Simulation summary

monoclinic C₈H₈Br₄ (P2₁/c); r²SCAN+D3(BJ) (remark: doubtful); electron effective mass m*: 2.38 m_0
RhLiZnGa (Pm), +2.25% uniaxial strain along [001]; MVS; electronic density of states near the Fermi level (within about 0.2 eV): 0.266 states/eV per atom